{"formula": "cobalt monoboride (1 0 0) surface", "sg": "Pnma", "case": "slab thickness = 7.7 Å", "xc": "PBE", "DOS within ~0.2 eV of E_F [states/eV per atom]": 0.734}
{"formula": "antifluorite diberyllium boride", "sg": "Fm-3m", "case": "neutral N in an interstitial position, supercell of 48 atoms", "xc": "PBE", "DOS within ~0.4 eV of E_F [states/eV per atom]": 0.223}
{"formula": "ordered W0.5Mo0.5O3", "sg": "P4mm", "case": "N-on-O substitution (next to 1 W), dopant: N, 8.33%", "xc": "LDA", "net spin magnetic moment per cell [Bohr magnetons]": 1.075, "maximum spin magnetic moment on a single atom [Bohr magnetons]": 0.488}
{"formula": "zinc tin arsenide", "sg": "R3m", "case": "Se-on-As substitution (next to 1 Sn and 3 Zn), dopant: Se, 12.5%", "xc": "PBE", "lattice parameter along the a axis [Å]": 4.237, "length of lattice vector c [Å]": 20.68, "average nearest-neighbor distance at the 4-coordinate dopant site [Å]": 2.619, "per-atom volume change ΔV/V_0 [%]": 1.916}
{"formula": "tr3-calcium disilicide", "case": "neutral vacancy on the Si sublattice, Si-rich case, periodic cell with 48 atoms", "xc": "SevenNet-0 (machine-learned potential)", "ΔE_f [eV]": 1.87}
{"formula": "yttrium orthoaluminate", "sg": "Imma", "case": "Sc-on-Y substitution, sublattice concentration 1/8", "xc": "AM05", "computed maximum bandgap in the neighbourhood of the Fermi energy [eV]": 4.023, "computed electronic gap between occupied and empty levels [eV]": 4.023}
{"formula": "BeTiB (11-20) surface", "sg": "P-6m2", "case": "slab thickness = 6.6 Å", "xc": "PBE", "work function [eV]": 4.15}
{"formula": "ordered BeBr0.5Cl1.5", "sg": "Cm", "xc": "PBEsol+D3", "ΔE_mix vs. Ibam BeCl2 and Ibam BeBr2 [meV/atom]": 2.681}
{"formula": "A15 Mo3Si", "sg": "Pm-3n", "case": "W substituting for Mo, 4.17% W", "xc": "PBEsol", "lattice parameter along the a axis [Å]": 4.859, "average nearest-neighbor distance at the 14-coordinate dopant site [Å]": 2.824, "per-atom volume change ΔV/V_0 [%]": 0.074}
{"formula": "orthorhombic LaScO3", "sg": "Pnma", "case": "(001) surface, 11.3 Å film", "xc": "PBEsol", "average nearest-neighbor distance ⟨d_NN⟩ [Å]": 2.114, "vertical distance between the film's topmost and bottommost nuclei [Å]": 10.13, "shortest interatomic distance [Å]": 1.966}
{"formula": "ZrSnS2Se2", "sg": "Pm", "case": "isolated sheet, 1 layer thick", "xc": "HSE03", "computed E_g^dir [eV]": 0.947}
{"formula": "beta-tin nitride", "case": "Ge-on-N substitution (site 1 of 2), sublattice concentration 1/16", "xc": "r2SCANh", "remark": "doubtful", "net spin magnetic moment per cell [Bohr magnetons]": 0.250, "maximum spin magnetic moment on a single atom [Bohr magnetons]": 0.020}